Calculated properties

At the rev-vdW-DF2//r²SCAN+rVV10 level, the etch step (*Ge)(*Si)SiCl2 → the surface without it + SiCl2(g) (SiCl2 leaving; once the site has reacted with 1 HCl) on Si0.5Ge0.5(100)-(2×1), with one Cl on each dimer atom (1.22 nm² cell) (remark: not checked against measurements; includes the strain of a crowded layer; one random arrangement of the alloy; the product is barely a minimum) shows a ΔE_r for forming the adsorbed products, before they desorb of 1.64 eV.
According to RPBE//rev-vdW-DF2, the bond scission of adsorbed Al(CH3)Br that gives Al(CH3)* and Br* on molybdenum (111) (remark: this method puts whole depositions too far uphill) has an energy change of the surface reaction, each species adsorbed on its own of -0.29 eV.
At the r²SCAN+rVV10//rev-vdW-DF2 level, the reaction C2H4* + O* → CH2CH* + OH* on Cu(111) (remark: not checked against measurements) shows an energy change of the surface reaction, each species adsorbed on its own of -0.02 eV.
At the rev-vdW-DF2//r²SCAN+rVV10 level, the reaction O-H* + MoO2Cl2 → O-MoO2Cl* + HCl at a full inhibitor layer of butylphosphonic acid (bound by BuPO3H2 + OH* → PC4H10O3* + H2O; 3.4 per nm²) on a-SiO2 (4.1 OH/nm²) (1.45 nm² supercell) (remark: not checked against measurements; one patch of a glass that a learned potential made; the separated products may be too high; the slab has a lower form) shows a ΔE_rxn (separated reactants → separated products) of 1.05 eV.
At the optB88-vdW//rev-vdW-DF2 level, CH3NH* dissociation into CH3* and NH* on the Co/Si-terminated CoSi2(110) surface (remark: not checked against measurements) shows an energy change of the surface reaction, each species adsorbed on its own of -0.31 eV.
According to rev-vdW-DF2, the bond scission of adsorbed SiBr(CH3)3 that gives Si(CH3)3* and Br* on tungsten (110) (remark: not checked against measurements) has an energy change of the surface reaction, each species adsorbed on its own of -1.67 eV.
According to RPBE//r²SCAN+rVV10, the reaction As (adatom) + P (top layer) → As (top layer) + P (adatom) (an adatom's exchange into the top layer) on bare InP(110) (1.47 nm² surface cell) (remark: not checked against measurements) has a reaction energy of 0.34 eV and an energy of reaction to the product, lowest-energy site found of 0.01 eV.
According to RPBE//rev-vdW-DF2, the reaction Ni(Cp)* → Ni(cyclo[CCHCHCHCH])* + H* on Al/Ni-terminated NiAl(110) precovered with 1.8 Ni(Cp) per nm² (1.64 nm² cell) (remark: this method puts whole depositions too far uphill) has an energy change of the surface reaction, each species adsorbed on its own of 1.18 eV.
According to RPBE//rev-vdW-DF2, the bond scission of adsorbed SiF3 that gives SiF2* and F* on rhodium (111) (remark: not checked against measurements) has an energy change of the surface reaction, each species adsorbed on its own of 1.19 eV.
At the r²SCAN+rVV10//rev-vdW-DF2 level, the reaction Ir(hfac)(CO)* → Ir(hfac)* + CO* on Ir(211) (hfac: hexafluoroacetylacetonate) (remark: this method puts whole depositions too far uphill) shows an energy change of the surface reaction, each species adsorbed on its own of -0.50 eV.
At the rev-vdW-DF2 level, the reaction CH3C(CH2)CHC(CH3)CH2O* + O* → CH3C(CH)CHC(CH3)CH2O* + OH* on the Ru(0001) surface (remark: not checked against measurements) shows an energy change of the surface reaction, each species adsorbed on its own of 0.20 eV.
According to RPBE//rev-vdW-DF2, the transfer of one chlorine atom from adsorbed Al(N(CH3)2)Cl2 to the Al/Rh-terminated RhAl(110) surface leaving adsorbed Al(N(CH3)2)Cl (remark: this method puts whole depositions too far uphill) has an energy change of the surface reaction, each species adsorbed on its own of -0.15 eV.
According to rev-vdW-DF2//r²SCAN+rVV10, the reaction HfCp2Me2 → C12H15Hf* + H* (by C-H scission; HfCp2Me2 = bis(cyclopentadienyl)dimethylhafnium) on bare (001) face of TiSi2 in the C54 structure (Strukturbericht notation) (1.57 nm² supercell) (remark: not checked against measurements; its electronic state is in doubt; other bonds change too; the slab has a lower form) has a ΔE_rxn (separated reactants → adsorbed products) of -0.85 eV.
At the HSE06-D3(BJ)//r²SCAN+rVV10 level, the reaction H* + H* → H2(g) (recombinative desorption; both atoms leave one Ge atom) with both atoms from the first of two neighbouring top atoms that aren't dimerised (GeH-H and GeH-H) on H-covered Ge(001)-2×1, strained by −3.0% in its plane (2.41 nm² surface cell) (remark: not checked against measurements) shows a ΔE_rxn (separated products) of 0.89 eV and a reaction energy, final state = products on the surface before desorption of 1.01 eV.
According to RPBE//rev-vdW-DF2, the reaction SiH3OC(CH3)(CHC(CH3)(O))* → SiH2OC(CH3)(CHC(CH3)(O))* + H* on Ni/Si-terminated NiSi(111) (remark: not checked against measurements; a lower, chelated state may have been missed) has an energy change of the surface reaction, each species adsorbed on its own of -0.96 eV.
At the r²SCAN+rVV10 level, the reaction O-H* + Ru(EtCp)2 → O-Ru(EtCp)* + EtCpH (Ru(EtCp)2 = bis(ethylcyclopentadienyl)ruthenium) at a full inhibitor layer of trimethoxy(propyl)silane (bound by Si(nPr)(OMe)3 + H* → SiC5H13O2* + CH4O; 1.6 per nm²), less one molecule per cell, on a-Ta2O5 (4.7 OH/nm²) (1.27 nm² supercell) (remark: not checked against measurements; one patch of a glass that a learned potential made; the slab has a lower form) shows a ΔE_rxn (separated reactants → adsorbed products) of -0.51 eV and a ΔE_rxn (separated reactants → separated products) of 1.53 eV.